r2SCAN meta-GGA gives NbPd4Ge (niobium palladium germanide) in C2/c an interband ε2 (0.5 eV) of 57, an interband ε2 (0.75 eV) of 41, an interband ε2 (1 eV) of 35, an interband ε2 (1.25 eV) of 35, an interband ε2 (1.5 eV) of 30 and an interband ε2 (2 eV) of 26.
r2SCAN meta-GGA predicts that the La-Yb-Sn compound LaYbSn in I4/mmm has an absorption of a small sphere in water (400 to 700 nm) of 18 μm²/μm³ and an absorption of a small sphere in water (700 to 1350 nm) of 5.0 μm²/μm³.
r2SCAN shifted to the HSE06 gap predicts that BaAg4Se3 (barium silver selenide) in Cmcm has a refractive index at long wavelengths of 3.00, an electronic permittivity of 8.99, a refractive index at 589 nm of 3.28, a birefringence at long wavelengths of 0.163, a birefringence at 589 nm of 0.202 and an onset of direct absorption at 1 per μm of 0.88 eV.
r2SCAN meta-GGA gives Sc4N2Te3 in Pnma a mean Bader basin volume (Sc) of 11.3 Å³, a mean Bader basin volume (N) of 17.1 Å³ and a mean Bader basin volume (Te) of 41.6 Å³.
HSE06 hybrid DFT gives HgS (mercury sulfide) in P6_3/m a theoretical band gap of 0.65 eV. Measurements on HgS (α (cinnabar, hexagonal), P3121) find a band gap of 2.0 eV.
r2SCAN shifted to the HSE06 gap gives LiGa2NbO6 (lithium gallium niobium oxide) in C2/c a refractive index at 589 nm (along b) of 1.93, a refractive index at 589 nm (at 16° from a) of 1.98 and a refractive index at 589 nm (at 26° from c) of 2.09.
r2SCAN + spin-orbit coupling predicts that the Hf-Fe-Co compound Hf2FeCo3 in R-3m has a magnetic anisotropy constant of -0.99 MJ/m³, a magnetic anisotropy energy of -0.13 meV per magnetic atom and a spin magnetisation of 0.73 T.
r2SCAN meta-GGA gives Ho5Ge3C in P6_3/mcm an interband ε2 (3 eV) of 11 and an interband ε2 (5 eV) of 9.1.
r2SCAN meta-GGA predicts that the Mg-Hf-In compound MgHfIn in P6_3/mmc has a resistivity times mean free path along worst axis of 51.1 ×10⁻¹⁶ Ω m².
r2SCAN+rVV10 predicts that Sn(IO3)4 in P-1 has an electron mass within layers of 1.2 m_e, an electron density of states mass of 1.5 m_e, an effective density of conduction states at 300 K of 4.8e+19 per cm³, a distance to the next conduction band of 0.71 eV, a hole mass of 2.4 m_e and a hole mass within layers of 2.9 m_e.
r2SCAN meta-GGA gives ScIn3S6 in P21/m a hydrostatic bulk modulus of 68.5 GPa.
r2SCAN meta-GGA gives the La-Co-Zn compound LaCoZn in P-62m a resistivity times mean free path along worst axis of 32.5 ×10⁻¹⁶ Ω m².
r2SCAN+rVV10 predicts that Sr6As2PCl3 in C2/m has a mean Bader basin volume (Sr) of 20.6 Å³, a mean Bader basin volume (As) of 44.6 Å³, a mean Bader basin volume (P) of 42.0 Å³ and a mean Bader basin volume (Cl) of 36.1 Å³.
r2SCAN meta-GGA predicts that Ca6N3IBr2 in P-3m1 has an electron density of states mass of 1.5 m_e, an effective density of conduction states at 300 K of 4.4e+19 per cm³, a distance to the next conduction band of 0.06 eV, a hole mass of 4.9 m_e, a hole density of states mass of 6.5 m_e and an effective density of valence states at 300 K of 4.1e+20 per cm³.
r2SCAN meta-GGA predicts that Li2DyTmSe4 (lithium dysprosium thulium selenide) in P2/m has a formation energy of -1.96 eV/atom.
r2SCAN + spin-orbit coupling gives Ba2Sr3CaMg2Si4O16 in Pm a valence spin splitting of 2 meV and a conduction spin splitting of 0.00 meV.
r2SCAN + spin-orbit coupling predicts that MgSb (magnesium antimonide) in Pbca has a valence spin splitting of 0.00 meV, a valence spin splitting coefficient α of 0.00 eV Å, a conduction spin splitting of 0.00 meV and a conduction spin splitting coefficient α of 0.00 eV Å.
r2SCAN meta-GGA gives Th5BS4 in I4/m a nearest neighbours (Th–B) of 2.71 Å and a nearest neighbours (Th–S) of 2.86 Å.
r2SCAN meta-GGA predicts that V2Co3B2 (vanadium cobalt boride) in Cmmm has a resistivity times mean free path along worst axis of 18.3 ×10⁻¹⁶ Ω m² and a spin polarisation of current of 18 %.
r2SCAN meta-GGA gives InZr5S8 (indium zirconium sulfide) in C2/m an interband ε2 (3 eV) of 7.0 and an interband ε2 (5 eV) of 7.0.
r2SCAN meta-GGA predicts that Sr2ZnGe3 (strontium zinc germanide) in Fmmm has an interband ε2 (3 eV) of 13 and an interband ε2 (5 eV) of 7.6.
r2SCAN meta-GGA gives Y3Pt7Ge2 (yttrium platinum germanide) in Cmmm a volume of 18.6 Å³/atom.
r2SCAN+U gives MgNi2AsO6 in P1 a nearest neighbours (As–O) of 1.78 Å, a nearest neighbours (Ni–O) of 1.89 Å and a nearest neighbours (Mg–O) of 1.98 Å.
r2SCAN+rVV10 gives NaLiPu2Br8 (sodium lithium plutonium bromide) in P2/m a sizes of spin moments (with spin-orbit coupling, Pu) of 4.61 μB.